[DFT (LDA)] Hf₂TiSe₂Te₄ in No. 12, atomically thin sheet, 1L nanosheet (remark: doubtful: it includes the strain energy of another functional's geometry): formation energy = -0.85 eV/atom
[DFT-r2SCAN] AuBi in No. 194: formation energy = -0.02 eV/atom
[r2SCAN+SOC] Y5TeSe5 in C2/m (remark: doubtful: it includes the strain energy of another functional's geometry): formation energy = -2.02 eV/atom
[rev-vdW-DF2] Hf₂ZrTiSe₈ in No. 12: formation energy = -1.28 eV/atom
[DFT-PBEsol] Ag₃PtAu₄Al₈ in No. 1: formation energy = -0.37 eV/atom
[PET-OMat-S (machine-learned potential)] Ba₂SrZn₂Ga₂ in No. 166: formation energy = -0.30 eV/atom
[r2SCAN+rVV10] YbNiAl in No. 189 (remark: doubtful: it includes the strain energy of another functional's geometry): formation energy = -0.49 eV/atom
[WC] ordered Ag₂Al₀.₅Ga₀.₅ in No. 26 (remark: doubtful: it includes the strain energy of another functional's geometry): formation energy = -0.07 eV/atom
[TM] ordered Sb₂Se₁.₅Te₁.₅ in No. 71 (remark: doubtful: it includes the strain energy of another functional's geometry): formation energy = -0.01 eV/atom
[vdW-DF-cx] W3Sn in Pm-3n (remark: doubtful: it includes the strain energy of another functional's geometry): formation energy = 0.40 eV/atom
[DFT-PBEsol] ZrCoZn in P-62m: formation energy = -0.34 eV/atom
[DFT-r2SCAN] Sc₆IrRh₃Sn₂ in No. 107: formation energy = -0.93 eV/atom
[BLYP] Cs2Cd2SPo2 in C2/m (remark: doubtful: it includes the strain energy of another functional's geometry): formation energy = -0.89 eV/atom
[DFT-HSE06] Ga5PAs3Sb in R3m (remark: doubtful: it includes the strain energy of another functional's geometry): formation energy = -0.40 eV/atom
[DFT-HSE06] Pb₄GeTe₅ in No. 79: formation energy = -0.37 eV/atom
[PET-MAD-S 1.6 (machine-learned potential)] Nb₃W in No. 166: formation energy = -0.02 eV/atom
[PBEsol+D3(BJ)] ordered Rb₂Al₁.₅In₁.₅ in No. 44 (remark: doubtful: it includes the strain energy of another functional's geometry): formation energy = 0.03 eV/atom
[DFT-HSE06] ordered Al₀.₁₂₅Ga₀.₈₇₅B₂ in No. 191 (remark: doubtful: it includes the strain energy of another functional's geometry): formation energy = 0.34 eV/atom
[DFT-HSE06] MgCd₃TeSe₃ in No. 160: formation energy = -0.85 eV/atom
[DFT-r2SCAN] MgHfZrPd in No. 99: formation energy = -0.41 eV/atom
[DFT (LDA)] In2Se2S3 in C2/m (remark: doubtful: it includes the strain energy of another functional's geometry): formation energy = -0.33 eV/atom
[DFT (LDA)] Ag₂HgSnS₂Se₂ in No. 42: formation energy = -0.24 eV/atom
[BEEF-vdW] Hf₂ZrSnS₈ in No. 12 (remark: doubtful: it includes the strain energy of another functional's geometry): formation energy = -1.30 eV/atom
[DFT (LDA)] Cu4Cd2Si2Te5S3 in P1 (remark: doubtful: it includes the strain energy of another functional's geometry): formation energy = -0.24 eV/atom
[DFT-PBEsol] Si₃CGe₂ in No. 156: formation energy = 0.34 eV/atom
[DFT-HSE06] TaTi₃Ru₄ in No. 229 (remark: doubtful: it includes the strain energy of another functional's geometry): formation energy = -0.90 eV/atom
[DFT-HSE06] Sr2Ag2ZrS5 in C2/m: formation energy = -1.50 eV/atom
[vdW-DF3-opt2] BaSr4Ca in P4/mmm (remark: doubtful: it includes the strain energy of another functional's geometry): formation energy = 0.02 eV/atom
[DFT-PBEsol] SrZn4O5 in C2/m: formation energy = -1.61 eV/atom
[MS-PBEl] PdGaF₆ in No. 2 (remark: doubtful: it includes the strain energy of another functional's geometry): formation energy = -1.76 eV/atom
[DFT-HSE06] TiPd₄ in No. 87 (remark: doubtful: it includes the strain energy of another functional's geometry): formation energy = -0.59 eV/atom
[DFT (LDA)] Ca₂Au₃Bi in No. 191: formation energy = -0.66 eV/atom